Calculated properties

crystal	system	functional	remark	ΔE‡ [eV]	reverse barrier from the adsorbed products [eV]
a-SiO₂ with 4.1 OH/nm²	reaction O-H* + (O)2WCl3* → (O)3WCl2* + HCl (later ligand exchange; following O-H* + WCl5 → O-WCl4* + HCl and then O-H* + O-WCl4* → (O)2WCl3* + HCl; the grafted W is bonded to two O of the surface), 1.45 nm² slab cell	RPBE//r2SCAN+rVV10	r2SCAN+rVV10 missed its lab check on barriers; may be largely strain; one patch of a glass that a learned potential made	1.38	0.47